Computed values

1. AgRhO2(10-10) slab (space group P6_3/mmc), 5.3 Å slab: PW91 IP 4.75 eV
2. aluminium nitride (AlN), (10-10) face, 5.4 Å slab: PET-OMat-S (machine-learned potential) surface energy γ 1.98 J m-2
3. InGaS2 (space group R3m): PBE+D3(BJ) (remark: without LO-TO splitting) highest Γ-point phonon frequency 322 cm⁻¹
4. Cu6AlSn (space group Pmm2), neutral V_Cu defect (site 1 of 4), supercell size: 32 atoms, reference: pure elements: DFT (PBEsol) defect formation enthalpy ΔH_f 0.76 eV
5. PbCdTe2 (space group R-3m): PET-OMAD-S (machine-learned potential) cell volume per atom 29.9 Å3/atom
6. TaPtAl2(010) slab (space group Pmc2_1), 11.3 Å slab: DFT (PBEsol) WF 4.09 eV
7. orthorhombic magnesium silicon nitride: DFT (PBE) (remark: doubtful: it includes the strain energy of another functional's geometry) ΔE_f -1.12 eV atom⁻¹
8. Y9ScIn2N12 (space group C2/m): DFT (PBE) cell volume per atom 14.2 Å3/atom
9. TaSnS4 (space group P2/m): PBE+D3(BJ) bulk modulus B_0 38 GPa
10. YGa2(11-20) slab (space group P6/mmm), 8.5 Å slab: SevenNet-0 (machine-learned potential) surface energy γ 1.07 J m-2
11. Y4P3N (space group Pm-3m): PET-OMat-S (machine-learned potential) cell volume per atom 21.0 Å3/atom
12. In2AlGaN4 (space group Pm): r2SCAN+rVV10 theoretical bandgap energy 0.93 eV
13. Fe (space group Fm-3m), (111) surface, 15.7 Å film: DFT (PBE) (remark: doubtful: it includes the strain energy of another functional's geometry) surface energy γ 2.77 J m-2; vs measured: Fe (phase not stated): mean surface energy 2.08 J/m² (at melting point)
14. NbW2MoSi8 (space group Cmmm), Ga_Si defect (next to 3 Nb, 5 Si and 2 W), 3.12% Ga doping: DFT (r2SCAN) (remark: doubtful: the average over energy may be far from the value at the Fermi level itself, and can even change the other way) mean density of states in a window of roughly ±0.4 eV centred on E_F 0.236 states/eV per atom
15. wurtzite zinc(II) sulfide(11-20) slab, 7.7 Å slab: Stillinger-Weber (force field) surface energy γ 1.19 J m-2
16. Ga3As2Bi (space group P1), Ge_Ga defect (site 5 of 6), substitution level 1/12: PET-MAD-S 1.6 (machine-learned potential) ΔE_sub 0.91 eV
17. SnSi4C5 (space group P3m1), Bi_Sn defect, substitution level 1/4: hybrid DFT (HSE06) theoretical energy gap between occupied and unoccupied states 0.814 eV, cell spin magnetic moment 0.998 Bohr magnetons, maximum site-projected spin moment 0.279 Bohr magnetons
18. matlockite-type samarium oxide chloride(100) slab, 3.9 Å slab: DFT (PBEsol) surface energy γ 0.42 J m-2
19. LiMgPt4 (space group P-6), neutral Mg_Li defect, supercell size: 36 atoms, reference: pure elements: DFT (PBEsol) defect formation enthalpy ΔH_f -0.34 eV
20. tetragonal strontium hafnium oxide(100) slab (space group I4/mcm), 11.6 Å slab: DFT (PBE) conduction band minimum below the vacuum level 2.17 eV
21. manganese(II) molybdate (MnMoO4) (space group P2/c): r2SCAN+rVV10 (remark: not the ground state; doubtful: the moment doesn't fit the electron count, so bands are partly filled on this k-mesh) maximum site-projected spin moment 2.508 Bohr magnetons
22. MgHf2O5 (space group Cmcm), (001) surface, 10.4 Å film: HSE06@PBE IP 6.66 eV
23. CaMgS2(11-20) slab (space group R-3m), 3.8 Å slab: PET-MAD-S 1.6 (machine-learned potential) surface energy γ 0.75 J m-2
24. corundum-type vanadium trioxide(0001) slab (space group R-3c), 7.2 Å slab: DFT (PBE) ⟨d_NN⟩ 1.879 Å, extent of the slab's atomic coordinates along the surface normal 5.967 Å, smallest interatomic separation 1.787 Å
25. Ca4AsSbO (space group I4mm): DFT (PBE) effective mass of electrons 0.24 m0
26. Fe3Co2Ni (space group P4/mmm): MACE-MPA-0 (machine-learned potential) bulk modulus B_0 191 GPa
27. NbWSe4 (space group C2/m), ultrathin sheet, 1-layer: PBE+D3(BJ) cleavage energy 0.61 J m-2
28. LiBeAs (space group P4/nmm), (001) surface, 18.2 Å film: PBEsol+D3(BJ) IP 3.13 eV
29. D019 YAl3 (space group P63/mmc), (0001) surface, 4.6 Å film: DFT (PBE) mean density of states in a window of roughly ±0.2 eV centred on E_F 0.374 states/eV per atom
30. K2PtC2 (space group P-3m1), N_C defect, substitution level 1/12: DFT (r2SCAN) cell length a 5.141 Å, lattice constant c 5.186 Å, d_avg (doped site to nearest atom) 1.209 Å, relative change in volume per atom 0.171 %
31. Pt2Mo-type VNi2(001) slab (space group Immm), 7.4 Å slab: DFT-LDA mean density of states in a window of roughly ±0.2 eV centred on E_F 1.389 states/eV per atom
32. Ti4HfRuC2N4 (space group C2): DFT (r2SCAN) theoretical bandgap energy 0.00 eV